{"formula": "NTi2", "sg": "P42/mnm", "case": "C interstitial (C_{i}), most stable site, C takes a site of N and pushes that atom out, C next to 6 Ti, host N displaced off the lattice sites", "xc": "r²SCAN", "Bader charge of C [e]": -2.27, "Bader volume of C [Å³]": 14.0}
{"formula": "4H-CSi", "case": "H-O pair (H_{i}–O_{i}), 4H polytype, charge +1, on the C site with 4 Si at 1.88 to 1.90 Å", "xc": "r²SCAN", "Bader charge of C (one atom 0.8 Å from the defect's centre) [e]": -0.83, "Bader charge of Si (one atom 1.6 Å from the defect's centre) [e]": 2.82, "Bader charge of Si (mean over 2 atoms 2.3 Å from the defect's centre) [e]": 2.75, "Bader charge of C (mean over 2 atoms 2.5 Å from the defect's centre) [e]": -2.71, "Bader charge of Si (one atom 2.6 Å from the defect's centre) [e]": 2.82, "Bader charge of C (mean over 3 atoms 3.0 Å from the defect's centre) [e]": -2.73}
{"formula": "uncovered (111) face of CoSi2 with a terminal silicon–cobalt–silicon trilayer", "case": "C atom (bonded to H, N and C; one of 2 alike) of intact adsorbed pyridine, coverage 0.91 per nm²", "xc": "r²SCAN on r²SCAN+rVV10 geometries", "Bader charge of C (ground state) [e]": 0.46, "Bader charge of C (with the core hole, counting its charge) [e]": -0.76, "adsorbate's gain of Bader electrons with the core hole (which overstates the charge transfer)": 0.93}
{"formula": "clean m-HfO2(-111)", "case": "C atom (in C2H6N; bonded to 3 H and N; one of 2 alike) of the adsorbed product of the step HfCp(NMe2)3 → Hf(C5H5)(NMe2)2* + NMe2*, coverage 0.76 per nm²", "xc": "r²SCAN on r²SCAN+rVV10 geometries", "remark": "the product may have lower forms", "Bader charge of C (ground state) [e]": 0.36, "Bader charge of C (with the core hole, counting its charge) [e]": -0.74, "adsorbate's gain of Bader electrons with the core hole (which overstates the charge transfer)": 0.20, "range of the initial-state C 1s shifts over the like atoms (highest less lowest) [eV]": 0.28}